HSE06 gives In substituting for P near the pseudomorphic In0.5Ga0.5As/InP(001) interface (2.1 Å into the InP from interface 1, site bonded to 4 In) (remark: one site in one model; this method missed its lab check) an isotropic In-115 hyperfine coupling of the atom with the most spin (charge state +2) of -194.1 MHz.